Simulation summary

formula; symmetry; system; theory; remark; result
alpha-Al2O3; R-3c; Si on Al's site next to Si on Al's site, in its lowest form at each charge; r²SCAN; "the pair may not be bound; not checked against measurements"; "relaxation volume (charge state +2, electron reservoir at the VBM) -4.0 Å³; relaxation volume for q = +2, E_F at the CBM 11.9 Å³; linear strain dependence of the formation energy under in-plane biaxial tension on (001), defect charge +2, Fermi level pinned at the valence band edge 275 meV/%; strain derivative of the defect formation energy for uniaxial stress along [100] (tensile strain positive), charge state +2, E_F at the VBM, minimum over defect orientations 96 meV/%; formation energy change per unit tensile strain under [100] uniaxial stress, highest value over orientations, q = +2, E_F at the valence band maximum 99 meV/%"
monoclinic HfO2; P21/c; In on Hf's site next to a vacancy of O, in its lowest form at each charge; HSE06; not checked against measurements; "relaxation volume (charge state -1, electron reservoir at the VBM) 1.1 Å³; relaxation volume for q = -1, E_F at the CBM 1.0 Å³; linear strain dependence of the formation energy under in-plane biaxial tension on (001), defect charge -1, Fermi level pinned at the valence band edge -19 meV/%; strain derivative of the defect formation energy under uniaxial tension along [100], charge state -1, Fermi level at the VBM -16 meV/%"